{"formula": "MnGeTe2", "sg": "Pm", "xc": "r²SCAN+rVV10", "electron density-of-states effective mass [m_e]": 0.21, "smallest principal value of the conduction-band effective mass tensor [m_e]": 0.16, "electron effective mass in the heaviest direction [m_e]": 0.25, "interband spacing to the next-higher band at the electron band edge [eV]": 0.50, "valence-band DOS effective mass [m_e]": 0.12, "hole effective mass in the lightest direction [m_e]": 0.08}
{"formula": "HgAg2SiSe4", "sg": "Pc", "xc": "r²SCAN+rVV10", "electron density-of-states effective mass [m_e]": 0.12, "smallest principal value of the conduction-band effective mass tensor [m_e]": 0.11, "electron effective mass in the heaviest direction [m_e]": 0.14, "interband spacing to the next-higher band at the electron band edge [eV]": 1.16, "valence-band DOS effective mass [m_e]": 1.01, "hole effective mass in the lightest direction [m_e]": 0.40}
{"formula": "NbS2Br2", "sg": "C2/m", "xc": "r²SCAN", "electron density-of-states effective mass [m_e]": 1.52, "smallest principal value of the conduction-band effective mass tensor [m_e]": 0.84, "electron effective mass in the heaviest direction [m_e]": 3.60, "interband spacing to the next-higher band at the electron band edge [eV]": 0.65, "valence-band DOS effective mass [m_e]": 4.73, "hole effective mass in the lightest direction [m_e]": 1.32}
{"formula": "FeKSe2", "sg": "C2/c", "xc": "r²SCAN", "electron density-of-states effective mass [m_e]": 5.099, "smallest principal value of the conduction-band effective mass tensor [m_e]": 2.324, "electron effective mass in the heaviest direction [m_e]": 13.49, "interband spacing to the next-higher band at the electron band edge [eV]": 0.12, "valence-band DOS effective mass [m_e]": 1.952, "hole effective mass in the lightest direction [m_e]": 0.654}